Calculated properties

Compound, Space group, Case, Method, Remark, Result
ThPt2, I4/mmm, -, DFT-PBEsol, -, Allen–Dynes logarithmic average frequency 11.4 meV; λ × mean-squared phonon energy 21 meV²
MgPtSi, F-43m, -, DFT (r2SCAN), -, volume per atom 17.4 Å³ per atom
LaPd3H, Pm-3m, -, DFT (r2SCAN), -, calculated bandgap energy 0.00 eV
Rb2LiAlH6, Fm-3m, "element: Li, hole: whole", "r2SCAN, with a whole hole", -, first-inflection energy of the lithium K absorption edge with a full 1s core hole 59.20 eV; energy of the first absorption maximum at the lithium K edge in the full-core-hole (FCH) approximation 59.60 eV; X-ray absorption cross section at the first maximum of the lithium K edge in the full-core-hole approximation 17.21 Mb; energy of the strongest Li K-edge peak (full core hole) 59.60 eV
NiCuAl3, P3m1, -, isotropic Eliashberg theory in PBEsol, -, superconducting critical temperature Tc from the isotropic Eliashberg equations 0.0 K
LuFe2Si2, I4/mmm, "wavelength: 633, thickness: 10", "PBEsol, for the best-conducting or the mean polarisation", above a zero of ε1 at 1.68 eV that is too damped to count, energy of the lowest-lying plasmon mode for the most conducting or the mean polarization 18.61 eV
K2InAlS4, I-4, -, DFT (r2SCAN), -, smallest principal effective mass of holes 0.97 mₑ; largest principal effective mass of holes 2.47 mₑ; hole density-of-states effective mass 1.52 mₑ; energy separation between the highest and second-highest valence bands at the VBM k-point 0.43 eV; smallest energy separation to the next band among states near the valence band maximum 0.34 eV; energy separation between the VBM and the opposite-spin valence band edge 0.00 eV
Y3Se4, Pm-3m, -, r2SCAN+rVV10, -, D_calc 5.24 g/cm^3; E_hull (compound itself excluded from the hull) 93 meV/atom; cohesive energy per atom 5.49 eV per atom; electronic DOS g(EF) 0.21 per eV per atom
CsPbBO3, P213, -, hybrid DFT (HSE06), -, calculated bandgap energy 4.59 eV
Mg2B, Pnma, -, DFT-PBEsol, -, volume per atom 14.8 Å³ per atom
thallium(I) perrhenate, P21, -, DFT (r2SCAN), -, E_form -1.65 eV per atom
Ba7In2SbN2, Cmmm, -, r2SCAN+rVV10, -, volume per atom 33.4 Å³ per atom